Simulation summary

[a collision-limit estimate on CCSD(T)//PBE0-D3(BJ)] gas-phase reaction PI3 → PI2 + I (remark: not checked against measurements): upper limit of log10 k∞ (k∞ in s⁻¹) at 200 °C = -2.6, upper limit of log10 k∞ (k∞ in s⁻¹) at 300 °C = 0.8, upper limit of log10 k∞ (k∞ in s⁻¹) at 400 °C = 3.2
[a collision-limit estimate on CCSD(T)//PBE0-D3(BJ)] the gas-phase reaction Ir(MeCp)(chd) → Ir(MeCp) + chd, chd: 1,3-cyclohexadiene (remark: not checked against measurements): upper limit of log10 k∞ (k∞ in s⁻¹) at 200 °C = -30.9, upper limit of log10 k∞ (k∞ in s⁻¹) at 300 °C = -21.8, upper limit of log10 k∞ (k∞ in s⁻¹) at 400 °C = -15.4
[a collision-limit estimate on r²SCAN-D4//PBE0-D3(BJ)] the gas-phase reaction IrCp(CO)(PH3) → IrCp(CO) + PH3 (remark: not checked against measurements; a ground state's spin is unsure): upper limit of log10 k∞ (k∞ in s⁻¹) at 200 °C = -7.6, upper limit of log10 k∞ (k∞ in s⁻¹) at 300 °C = -3.1, upper limit of log10 k∞ (k∞ in s⁻¹) at 400 °C = 0.1
[a collision-limit estimate on r²SCAN-D4//PBE0-D3(BJ)] the gas-phase reaction Hf(OMe)4(NH3) → Hf(OMe)4 + NH3 (remark: not checked against measurements): upper limit of log10 k∞ (k∞ in s⁻¹) at 200 °C = 9.9, upper limit of log10 k∞ (k∞ in s⁻¹) at 300 °C = 11.0, upper limit of log10 k∞ (k∞ in s⁻¹) at 400 °C = 11.7
[a collision-limit estimate on ωB97M(2)//PBE0-D3(BJ)] gas-phase reaction CoCp(CO)(SMe2) → CoCp(CO) + Me2S (remark: not checked against measurements; far from the other functionals; a ground state's spin is unsure): upper limit of log10 k∞ (k∞ in s⁻¹) at 200 °C = -5.3, upper limit of log10 k∞ (k∞ in s⁻¹) at 300 °C = -0.9, upper limit of log10 k∞ (k∞ in s⁻¹) at 400 °C = 2.1
[a collision-limit estimate on CCSD(T)//PBE0-D3(BJ)] the gas-phase reaction [BiI3]2 → 2 BiI3 (remark: not checked against measurements; at the collision or kT/h limit): upper limit of log10 k∞ (k∞ in s⁻¹) at 200 °C = 13.0
[a collision-limit estimate on ωB97M-V//PBE0-D3(BJ)] the gas-phase reaction SiMe3(NEt2) → SiMe2(NEt2) + Me (remark: not checked against measurements): upper limit of log10 k∞ (k∞ in s⁻¹) at 200 °C = -24.1, upper limit of log10 k∞ (k∞ in s⁻¹) at 300 °C = -16.7, upper limit of log10 k∞ (k∞ in s⁻¹) at 400 °C = -11.5
[a collision-limit estimate on PBE0-D3(BJ)] gas-phase reaction AlCl3(C2H4) → AlCl3 + C2H4 (remark: not checked against measurements): upper limit of log10 k∞ (k∞ in s⁻¹) at 200 °C = 10.4, upper limit of log10 k∞ (k∞ in s⁻¹) at 300 °C = 11.5, upper limit of log10 k∞ (k∞ in s⁻¹) at 400 °C = 12.2
[a collision-limit estimate on ωB97M(2)//PBE0-D3(BJ)] gas-phase reaction Y(NEtMe)3 → Y(NEtMe)2 + NEtMe (remark: not checked against measurements): upper limit of log10 k∞ (k∞ in s⁻¹) at 200 °C = -17.0, upper limit of log10 k∞ (k∞ in s⁻¹) at 300 °C = -10.4, upper limit of log10 k∞ (k∞ in s⁻¹) at 400 °C = -5.8
[a collision-limit estimate on ωB97M(2)//PBE0-D3(BJ)] gas-phase reaction TaF4(OiPr) → TaF3(OiPr) + F (remark: not checked against measurements): upper limit of log10 k∞ (k∞ in s⁻¹) at 200 °C = -47.1, upper limit of log10 k∞ (k∞ in s⁻¹) at 300 °C = -35.9, upper limit of log10 k∞ (k∞ in s⁻¹) at 400 °C = -28.0
[a collision-limit estimate on r²SCAN-D4//PBE0-D3(BJ)] gas-phase reaction Zr(NMe2)3(OtBu) → Zr(NMe2)3 + OtBu (remark: not checked against measurements): upper limit of log10 k∞ (k∞ in s⁻¹) at 200 °C = -32.3, upper limit of log10 k∞ (k∞ in s⁻¹) at 300 °C = -23.2, upper limit of log10 k∞ (k∞ in s⁻¹) at 400 °C = -16.8
[a collision-limit estimate on PBE0-D3(BJ)] gas-phase reaction Ti(GeH3)(NMe2)3 → Ti(NMe2)3 + GeH3 (remark: not checked against measurements): upper limit of log10 k∞ (k∞ in s⁻¹) at 200 °C = -7.7, upper limit of log10 k∞ (k∞ in s⁻¹) at 300 °C = -3.1, upper limit of log10 k∞ (k∞ in s⁻¹) at 400 °C = 0.1
[a collision-limit estimate on ωB97M-V//PBE0-D3(BJ)] the gas-phase reaction Si(OMe)3(OEt) → Si(OMe)2(OEt) + OMe (remark: not checked against measurements): upper limit of log10 k∞ (k∞ in s⁻¹) at 200 °C = -37.9, upper limit of log10 k∞ (k∞ in s⁻¹) at 300 °C = -27.8, upper limit of log10 k∞ (k∞ in s⁻¹) at 400 °C = -20.8
[a collision-limit estimate on CCSD(T)//PBE0-D3(BJ)] gas-phase reaction Nb(OH)5 → Nb(OH)4 + OH (remark: not checked against measurements): upper limit of log10 k∞ (k∞ in s⁻¹) at 200 °C = -27.1, upper limit of log10 k∞ (k∞ in s⁻¹) at 300 °C = -19.2, upper limit of log10 k∞ (k∞ in s⁻¹) at 400 °C = -13.7
[a collision-limit estimate on CCSD(T)//PBE0-D3(BJ)] the gas-phase reaction SiH2(NCMe) → SiH2 + MeCN, NCMe: acetonitrile (remark: not checked against measurements): upper limit of log10 k∞ (k∞ in s⁻¹) at 200 °C = 8.1, upper limit of log10 k∞ (k∞ in s⁻¹) at 300 °C = 9.6, upper limit of log10 k∞ (k∞ in s⁻¹) at 400 °C = 10.7
[a collision-limit estimate on ωB97M(2)//PBE0-D3(BJ)] the gas-phase reaction Si(tBu)Cl3 → SiCl3 + tBu (remark: not checked against measurements): upper limit of log10 k∞ (k∞ in s⁻¹) at 200 °C = -20.0, upper limit of log10 k∞ (k∞ in s⁻¹) at 300 °C = -12.9, upper limit of log10 k∞ (k∞ in s⁻¹) at 400 °C = -8.0
[a collision-limit estimate on CCSD(T)//PBE0-D3(BJ)] gas-phase reaction GeMe3(SiH3) → GeMe3 + SiH3 (remark: not checked against measurements): upper limit of log10 k∞ (k∞ in s⁻¹) at 200 °C = -15.7, upper limit of log10 k∞ (k∞ in s⁻¹) at 300 °C = -9.8, upper limit of log10 k∞ (k∞ in s⁻¹) at 400 °C = -5.6
[a collision-limit estimate on ωB97M(2)//PBE0-D3(BJ)] gas-phase reaction YCp2(NEtMe) → YCp2 + NEtMe (remark: not checked against measurements): upper limit of log10 k∞ (k∞ in s⁻¹) at 200 °C = -18.2, upper limit of log10 k∞ (k∞ in s⁻¹) at 300 °C = -11.4, upper limit of log10 k∞ (k∞ in s⁻¹) at 400 °C = -6.7
[a collision-limit estimate on r²SCAN-D4//PBE0-D3(BJ)] gas-phase reaction Ru(CO)4(NH3) → Ru(CO)4 + NH3 (remark: not checked against measurements): upper limit of log10 k∞ (k∞ in s⁻¹) at 200 °C = 7.0, upper limit of log10 k∞ (k∞ in s⁻¹) at 300 °C = 8.8, upper limit of log10 k∞ (k∞ in s⁻¹) at 400 °C = 10.2
[a collision-limit estimate on r²SCAN-D4//PBE0-D3(BJ)] gas-phase reaction TaCl3(OiPr)2 → TaCl2(OiPr)2 + Cl (remark: not checked against measurements): upper limit of log10 k∞ (k∞ in s⁻¹) at 200 °C = -28.1, upper limit of log10 k∞ (k∞ in s⁻¹) at 300 °C = -20.1, upper limit of log10 k∞ (k∞ in s⁻¹) at 400 °C = -14.5
[a collision-limit estimate on r²SCAN-D4//PBE0-D3(BJ)] gas-phase reaction [InMe2(OtBu)]2 → 2 InMe2(OtBu) (remark: not checked against measurements): upper limit of log10 k∞ (k∞ in s⁻¹) at 200 °C = -2.8, upper limit of log10 k∞ (k∞ in s⁻¹) at 300 °C = 1.3, upper limit of log10 k∞ (k∞ in s⁻¹) at 400 °C = 4.2
[a collision-limit estimate on ωB97M-V//PBE0-D3(BJ)] gas-phase reaction GaH2(NCO) → GaH2 + NCO (remark: not checked against measurements): upper limit of log10 k∞ (k∞ in s⁻¹) at 200 °C = -30.9, upper limit of log10 k∞ (k∞ in s⁻¹) at 300 °C = -22.5, upper limit of log10 k∞ (k∞ in s⁻¹) at 400 °C = -16.5
[a collision-limit estimate on r²SCAN-D4//PBE0-D3(BJ)] the gas-phase reaction BMe2(SiCl3) → BMe2 + SiCl3 (remark: not checked against measurements): upper limit of log10 k∞ (k∞ in s⁻¹) at 200 °C = -18.8, upper limit of log10 k∞ (k∞ in s⁻¹) at 300 °C = -12.2, upper limit of log10 k∞ (k∞ in s⁻¹) at 400 °C = -7.6
[a collision-limit estimate on PBE0-D3(BJ)] the gas-phase reaction PMe2I → PMe2 + I (remark: not checked against measurements): upper limit of log10 k∞ (k∞ in s⁻¹) at 200 °C = -8.5, upper limit of log10 k∞ (k∞ in s⁻¹) at 300 °C = -4.1, upper limit of log10 k∞ (k∞ in s⁻¹) at 400 °C = -1.1
[a collision-limit estimate on PBE0-D3(BJ)] gas-phase reaction AsCl2(OEt) → AsCl2 + OEt (remark: not checked against measurements): upper limit of log10 k∞ (k∞ in s⁻¹) at 200 °C = -12.4, upper limit of log10 k∞ (k∞ in s⁻¹) at 300 °C = -6.8, upper limit of log10 k∞ (k∞ in s⁻¹) at 400 °C = -2.8
[a collision-limit estimate on r²SCAN-D4//PBE0-D3(BJ)] the gas-phase reaction Ge(NMe2)(OiPr)3 → Ge(NMe2)(OiPr)2 + OiPr (remark: not checked against measurements): upper limit of log10 k∞ (k∞ in s⁻¹) at 200 °C = -17.4, upper limit of log10 k∞ (k∞ in s⁻¹) at 300 °C = -10.7, upper limit of log10 k∞ (k∞ in s⁻¹) at 400 °C = -6.0
[a collision-limit estimate on CCSD(T)//PBE0-D3(BJ)] gas-phase reaction Y(OiPr)3 → Y(OiPr)2 + OiPr (remark: not checked against measurements): upper limit of log10 k∞ (k∞ in s⁻¹) at 200 °C = -33.5, upper limit of log10 k∞ (k∞ in s⁻¹) at 300 °C = -24.4, upper limit of log10 k∞ (k∞ in s⁻¹) at 400 °C = -17.9
[a collision-limit estimate on r²SCAN-D4//PBE0-D3(BJ)] gas-phase reaction WCl5(AsH3) → WCl5 + AsH3 (remark: not checked against measurements; spin-orbit coupling is treated only roughly; at the collision or kT/h limit): upper limit of log10 k∞ (k∞ in s⁻¹) at 400 °C = 13.1
[a collision-limit estimate on PBE0-D3(BJ)] the gas-phase reaction GeBr4 → GeBr3 + Br (remark: not checked against measurements): upper limit of log10 k∞ (k∞ in s⁻¹) at 200 °C = -14.3, upper limit of log10 k∞ (k∞ in s⁻¹) at 300 °C = -8.7, upper limit of log10 k∞ (k∞ in s⁻¹) at 400 °C = -4.8
[a collision-limit estimate on CCSD(T)//PBE0-D3(BJ)] gas-phase reaction ZnH2 → ZnH + H (remark: not checked against measurements): upper limit of log10 k∞ (k∞ in s⁻¹) at 200 °C = -20.7, upper limit of log10 k∞ (k∞ in s⁻¹) at 300 °C = -14.2, upper limit of log10 k∞ (k∞ in s⁻¹) at 400 °C = -9.6
[a collision-limit estimate on r²SCAN-D4//PBE0-D3(BJ)] gas-phase reaction HfCl4(OH2) → HfCl4 + H2O (remark: not checked against measurements): upper limit of log10 k∞ (k∞ in s⁻¹) at 200 °C = 9.6, upper limit of log10 k∞ (k∞ in s⁻¹) at 300 °C = 10.7, upper limit of log10 k∞ (k∞ in s⁻¹) at 400 °C = 11.5
[a collision-limit estimate on CCSD(T)//PBE0-D3(BJ)] the gas-phase reaction SiH2(OH2) → SiH2 + H2O (remark: not checked against measurements): upper limit of log10 k∞ (k∞ in s⁻¹) at 200 °C = 10.3, upper limit of log10 k∞ (k∞ in s⁻¹) at 300 °C = 11.3, upper limit of log10 k∞ (k∞ in s⁻¹) at 400 °C = 12.0